Simulation summary

According to DFT (r2SCAN), cubic Ga8SbP7 (F-43m, cubic) has a theoretical density of 4.38 g/cm^3, an energy relative to competing phases of 43 meV atom⁻¹ and a cohesive energy Ec of 3.51 eV atom⁻¹.
At the DFT (r2SCAN) level, monoclinic intermetallic KPd2Pb2 (C2/m, monoclinic) shows a theoretical density of 8.29 g/cm^3, an energy relative to competing phases of 23 meV atom⁻¹, a cohesive energy Ec of 3.25 eV atom⁻¹ and an electronic DOS g(EF) of 0.36 per eV per atom.
According to hybrid DFT (HSE06), trigonal neodymium protactinium oxide NdPa2O6 (P-3m1, trigonal) has a theoretical density of 9.46 g/cm^3 and an energy relative to competing phases of 17 meV atom⁻¹.
According to DFT (r2SCAN), orthorhombic intermetallic AcPd2Tl (Pmma, orthorhombic) has a theoretical density of 11.21 g/cm^3, an energy relative to competing phases of -34 meV atom⁻¹, a cohesive energy Ec of 4.17 eV atom⁻¹ and an electronic DOS g(EF) of 0.39 per eV per atom.
At the DFT (r2SCAN) level, tetragonal intermetallic TiAu2 (I4/mmm, tetragonal) shows a theoretical density of 14.48 g/cm^3, an energy relative to competing phases of -61 meV atom⁻¹, a cohesive energy Ec of 4.30 eV atom⁻¹ and an electronic DOS g(EF) of 0.41 per eV per atom.
At the DFT (PBEsol) level, CaMn2Ge2 (I4/mmm) shows a theoretical density of 5.88 g/cm^3, an energy relative to competing phases of 32 meV atom⁻¹ and an electronic DOS g(EF) of 0.40 per eV per atom.
At the r²SCAN+rVV10 level, orthorhombic intermetallic Sr2SnBi2 (Immm, orthorhombic) shows a theoretical density of 6.90 g/cm^3, an energy relative to competing phases of 38 meV atom⁻¹, a cohesive energy Ec of 3.25 eV atom⁻¹ and an electronic DOS g(EF) of 0.37 per eV per atom.
At the DFT (r2SCAN) level, CdGa2Se3 (C2/m) shows a theoretical density of 5.08 g/cm^3 and a cohesive energy Ec of 3.04 eV atom⁻¹.